DFT results

LiAgTa2S6 (space group R3) by r2SCAN -> calculated minimum direct band gap 1.248 eV